SiH2I2 on wurtzite ZnO(0001) hydroxylated with 5.6 bridging OH per square nanometre, coverage 0.92 per nm², intact by rev-vdW-DF2//r2SCAN+rVV10 (remark: not checked against measurements; the slab has an unscreened polarization field; at best metastable, as a reacted form is lower in r2SCAN+rVV10; a bond of the surface opens) → adsorption energy (negative if bound) -1.50 eV